Computed values

Ag [Fm-3m], free-standing 1.19 nm thick (111) film, 5 atomic layers, with 6.9 N atoms/nm² adsorbed in an ordered layer on the top face by RPBE on rescaled r2SCAN geometries (remark: not checked against measurements) -> adsorption energy per N atom (against ½ N2, negative if bound, without zero-point energy) 3.44 eV